With r2SCAN+rVV10, we obtain for the band of the Zr-O stretch of OH bonded to Hf and Zr (mixed with the Hf-O stretch of O bonded to Hf and Zr; one mode per cell) at the reacting site after the step Zr-O-H* + Hf(NMe2)4 → Zr-O-Hf(NMe2)3* + HNMe2 (earlier: ZrCl4 binds at O-H and loses Cl as HCl, then H2O replaces the grafted group's Cl with OH, releasing HCl (three times)) on (101) surface of α-cristobalite SiO2 with 4.9 Q³ silanols/nm² (1.6 nm² cell) (remark: the product may have lower forms; less sure, as it couples to atoms that were held) a share of the named motion in the band of 34 %.
With r2SCAN+rVV10, we obtain for the band of the rock of CH3 bonded to C (mixed with the skeletal bend at CH bonded to two C and N; the 7th highest in wavenumber of 8 such; one mode per cell) at the reacting site after the step SiH3(NiPr2) → SiH3* + NiPr2* on bare Mo(110) (1.1 nm² cell) (remark: the product may have lower forms) a share of the named motion in the band of 45 %.
Calculations on the band of the rock of CH3 bonded to C (mixed with the C-C stretch of CH3 bonded to C; the lower in wavenumber of 2 such; one mode per cell) at the reacting site before the step O-SiH2(NEt2)* + H2O → O-SiH2(OH)* + HNEt2 (earlier: SiH2(NEt2)2 binds at O-H and loses NEt2 as HNEt2) on amorphous InGaZnO4 surface with 6.9 OH groups per nm² (1.2 nm² cell) with r2SCAN+rVV10 (remark: one small patch, and a learned potential made the glass) yield a share of the named motion in the band of 53 %.
Calculations on the band of the wag of NH2 bonded to Hf (mixed with the torsion of NH2 bonded to Hf; the higher in wavenumber of 2 such; one mode per cell) at the reacting site after the step N-Hf(NH2)(NMe2)2* + NH3 → N-Hf(NH2)2(NMe2)* + HNMe2 (earlier: Hf(NMe2)4 binds at N-H and loses NMe2 as HNMe2, then NH3 replaces the grafted group's NMe2 with NH2, releasing HNMe2) on β-Si3N4(0001) with 6.0 NH2 and 6.0 NH per nm² (1.5 nm² cell) with r2SCAN+rVV10 (remark: the product may have lower forms) yield a share of the named motion in the band of 51 %.
Calculations on the band of the scissor of GeH2 bonded to two Ge (mixed with the scissor of GeH2 bonded to Ge; one mode per cell) at the reacting site after the step Ge2H6(g) → Ge2H5* + H* (at the two atoms of one dimer (bare Ge and bare Ge)) on clean Si(001)-2×1 (2.4 nm² cell) with r2SCAN+rVV10 (remark: the product may have lower forms) yield a share of the named motion in the band of 76 %.